LiMoP2O8 in P21/c, -4.5% uniaxial strain along [100]
functional: GGA-PBE
magnetic moment per atom: 0.08 μ_B/atom